Calculated properties

r2SCAN+rVV10 gives the band of the bend of CH bonded to two C and Ru (mixed with the C-C stretch of CH bonded to two C and Ru; the 3rd highest in wavenumber of 5 such; 2 modes per cell) at the reacting site after the step O-H* + Ru(EtCp)(dmpd) → O-Ru(EtCp)* + Hdmpd (dmpd = 2,4-dimethylpentadienyl) on OH-terminated α-cristobalite SiO₂(101) with 4.9 single Si-OH groups per nm² (lateral cell size 1.6 nm²) (remark: not checked against measurements; the product may have lower forms) an out-of-plane IR intensity per cell of 0.9 km/mol.
r2SCAN+rVV10 gives the band of the Ru-C stretch of CH bonded to two C and Ru (the higher in wavenumber of 2 such; one mode per cell) at the reacting site after the step Si-H* + RuCp2 → Si-Ru(C5H5)* + CpH on Si(100)-(2×1), with one H on each dimer atom (1.2 nm² cell) (remark: not checked against measurements; this method's intensities are noisy on Si and Ge, and weak ones by twofold or more; the product may have lower forms) an out-of-plane IR intensity per cell of 0.0 km/mol.